Computed values

crystal	method	energy cost of strain and steric crowding [eV per dimer]	ionization energy (IE) [eV]
+1.5% strained HO-Si-CH2-Si-Cl dimer structure	GGA-PBE	0.40	4.85